First-principles data

PBEsol ΔSCF on r²SCAN+rVV10 geometries gives a surface Co atom (bonded to H and 9 Co, and to C of the adsorbate; 0.1 Å above the adsorbate-free surface's top heavy atom) beside intact adsorbed AlEt3 on clean Co(0001) (at a coverage of 1.19/nm²) (remark: its lab check passed, but had no case like this; partly dissociated, with a bond stretched by over 18%; its calibration, in a metal, may not carry over; at best metastable, as a reacted form is lower; about the mean of a spin-split line) a core-level Co 2p3/2 binding energy (from the Fermi level, calibrated to one measured line) of 778.19 eV.